DFT results

1. Na2UF6 (P-3): r²SCAN+U number of electrons in occupied 6d states per U atom 1.2, DOS-weighted average of E − E_VBM over occupied U 6d states -5.55 eV, number of electrons in occupied 5f states per U atom 2.6, DOS-weighted average of E − E_VBM over occupied U 5f states -0.95 eV, number of electrons in occupied 2p states per F atom 5.6, DOS-weighted average of E − E_VBM over occupied F 2p states -4.37 eV
2. Ba2LaGaS5 (P-1, No. 2): r²SCAN+rVV10 number of electrons in occupied 5p states per Ba atom 6.0, DOS-weighted average of E − E_VBM over occupied Ba 5p states -11.77 eV, number of electrons in occupied 5d states per La atom 1.8, number of electrons in occupied 4f states per La atom 0.2, DOS-weighted average of E − E_VBM over occupied La 4f states -0.82 eV, number of electrons in occupied 4s states per Ga atom 0.9
3. CuMnPtS4 (Imma, No. 74): DFT-r2SCAN number of electrons in occupied 3d states per Cu atom 9.7, occupied Cu 3d band center relative to the Fermi level -2.56 eV, number of electrons in occupied 3d states per Mn atom 5.3, occupied Mn 3d band center relative to the Fermi level -3.63 eV, number of electrons in occupied 5d states per Pt atom 8.2, occupied Pt 5d band center relative to the Fermi level -4.81 eV
4. Hf2Nb2Pd (I4/mmm, No. 139): DFT-r2SCAN number of electrons in occupied 5d states per Hf atom 2.9, occupied Hf 5d band center relative to the Fermi level -1.96 eV, number of electrons in occupied 4d states per Nb atom 4.3, occupied Nb 4d band center relative to the Fermi level -1.58 eV, number of electrons in occupied 4d states per Pd atom 9.2, occupied Pd 4d band center relative to the Fermi level -3.92 eV
5. Pd8AuBi2 (C2/m, No. 12): DFT-r2SCAN number of electrons in occupied 4d states per Pd atom 9.4, occupied Pd 4d band center relative to the Fermi level -2.45 eV, number of electrons in occupied 5d states per Au atom 9.7, occupied Au 5d band center relative to the Fermi level -3.98 eV, number of electrons in occupied 6s states per Bi atom 1.7, occupied Bi 6s band center relative to the Fermi level -11.20 eV
6. Zn2(AsO4)(OH) (P-1, No. 2): DFT-r2SCAN number of electrons in occupied 3d states per Zn atom 9.9, DOS-weighted average of E − E_VBM over occupied Zn 3d states -3.94 eV, number of electrons in occupied 1s states per H atom 0.3, DOS-weighted average of E − E_VBM over occupied H 1s states -5.83 eV, number of electrons in occupied 4s states per As atom 0.5, DOS-weighted average of E − E_VBM over occupied As 4s states -8.71 eV
7. La4IrSe3 (Cmmm, No. 65): r²SCAN+rVV10 number of electrons in occupied 4p states per Se atom 4.5, occupied Se 4p band center relative to the Fermi level -4.12 eV
8. MnPd3Zn2 (Cmmm, No. 65): DFT-r2SCAN number of electrons in occupied 3d states per Mn atom 5.4, occupied Mn 3d band center relative to the Fermi level -3.55 eV, number of electrons in occupied 4d states per Pd atom 9.5, occupied Pd 4d band center relative to the Fermi level -3.47 eV, number of electrons in occupied 3d states per Zn atom 10, occupied Zn 3d band center relative to the Fermi level -7.55 eV